Calculated properties

| Formula | Functional | Remark | φ of the starting surface before O₂ is added [eV] |
|---|---|---|---|
| O2 on Re(0001) at -4.5% strain, with oxygen at 3/4 ML | BEEF-vdW (Quantum ESPRESSO) | may be unconverged | 6.68 |
| O₂ on monolayer rhenium supported on vanadium (110) at a strain of -2.5% and an oxygen coverage of 3/4 monolayer | BEEF-vdW (Quantum ESPRESSO) | may be unconverged | 6.65 |
| O2 on K(110), bare | HSE06 (our DFT code, cutoff ev: 320) | may be unconverged | 2.42 |
| O₂ on the zirconium (0001) surface at an oxygen coverage of 3/8 monolayer (oxygen placed away from the pair) | BEEF-vdW (Quantum ESPRESSO) | may be unconverged | 4.29 |